DFT results

V64MoSi31C32 (P-6m2) was studied in r2SCAN, where its enthalpy of formation equals -0.58 eV/atom.